Simulation summary

With GAM, we obtain for the (100) surface of U2Pt2In (P42/mnm) (14.8 Å film) a mean density of states in a window of roughly ±0.2 eV centred on E_F of 1.841 states/eV per atom, a spin polarisation of the electronic states near the Fermi level of 51.85 % and a largest on-site spin moment of 2.791 μB.
Calculations on Co3Ag2PdSb6 (R-3) with GAM yield a mean density of states in a window of roughly ±0.4 eV centred on E_F of 0.698 states/eV per atom and a ΔE_mix vs. P-3m1 CoPdSb2 and P-3m1 CoAgSb2 of 12.30 meV/atom.
With DFT-PBEsol, we obtain for a (1 1 0)-oriented surface of tetragonal MgZnZr4 (P4/mmm, No. 123) (4.4 Å film) a mean NN distance of 2.873 Å, a geometric slab thickness excluding atomic radii of 2.079 Å and a minimum distance between any two atoms of 2.785 Å.
Calculations on neutral interstitial In in monoclinic Au4In2Sb (P21/m, No. 11) (28-atom cell, from the pure elements) with SG4 (remark: doubtful: it includes the strain energy of another functional's geometry) yield a defect formation energy of 0.33 eV.